HSE06 hybrid DFT run on regular Si-O bond near the interface of HfO2/nitrided SiO2 on Si(001), 1.4 Å into the amorphous SiO2 from interface 2, the first interface of SiO2 with HfO2, total charge 0, reaction: Si-O + H2 → Si-H + H-O (remark: one path at one site in one model; an end point may not be fully relaxed; the reactants have a lower arrangement; not checked against measurements) finished: forward activation energy = 2.08 eV, ΔE = E_final − E_initial = 1.50 eV
r2SCAN meta-GGA run on (O₂)_i in a-InGaO (In:Ga = 3:1), avg. of sites next to voids, EC − EF = 0, ref. O₂(g) (remark: a learned potential made the glass; not checked against measurements, and a related check on crystals missed; without dispersion) finished: formation energy in charge state 0 = 1.02 eV, formation energy in charge state -1 = 0.69 eV, formation energy in charge state -2 = 0.68 eV
DFT-LDA run on Cd-alloyed rock-salt MgO containing 8 Cd in place of Mg per 16 formula units, constant-strain, single-domain values at 0 K for one stress-free quasirandom P1 structure, pseudocubic axes ordered a ≤ b ≤ c (remark: not checked against measurements; the gap is narrow, which makes responses unsure; r2SCAN+rVV10 misses the rise in permittivity seen in real (Be,Mg)O films) finished: dielectric constant along c between fields of ±1 MV/cm = 23.8, induced dipole moment per unit volume at 1 MV/cm along +c or −c, whichever is dielectrically stiffer = 2.00 μC cm⁻², stored energy density at 1 MV/cm along c (stiffer field polarity) = 0.99 J/cm³, induced polarization at 1 MV/cm in the softer direction along the c axis = 2.03 μC cm⁻², electrostatic energy density stored under a field of 1 MV/cm applied in the softer sense of the c axis = 1.01 J/cm³
HSE06-D3(BJ)//r²SCAN+rVV10 run on ScF₃(100) surface at its five-coordinated site, reaction Sc(NMe3)* + NMe3(g) → Sc(NMe3)2* at a top Sc atom (originally bonded to 5 F), lateral cell area of 1.62 nm² (remark: not checked against measurements; a state may be metastable; includes a rearrangement of the surface) finished: reaction energy of ligand uptake = 0.96 eV